First-principles data

With ωB97M-V//r2SCAN+rVV10, we obtain for a neutral Y atom on Al's site in AlN(10-10) clean surface (in-plane supercell area 1.23 nm²) (remark: r2SCAN+rVV10 missed its lab check; includes a rearrangement of the surface) an E_seg(6→3), negative = favourable of -0.46 eV.